Calculations on Ti4IrNi3 (R-3m) (-0.8% biaxial strain in the (0001) plane) with PBEsol yield a N(E) within ~0.2 eV of E_F of 1.198 states/eV per atom, a ΔE vs. the undeformed cell of 1.375 meV per atom and a mean biaxial stress (tension positive) of -2.170 GPa.
With MACE-MPA-0 (machine-learned potential), we obtain for RhCo5Ni4 (P3m1) a V/N of 11.4 Å3/atom.
With r2SCAN, we obtain for PtCo₂PdNi₄ (#47) ([100] axis strained uniaxially by +1%) (remark: doubtful: the cells may be in different spin or electronic states, so their differences needn't come from the stated change) a N(E) within ~0.2 eV of E_F of 1.029 states/eV per atom, a spin polarization around the Fermi energy of -74.83 % and a maximum local spin moment of 2.068 μB.
Calculations on NbVRu₄Zn₂ (#123) ([110] axis strained uniaxially by +0.5%) with r2SCAN yield a V/N of 14.0 Å3/atom.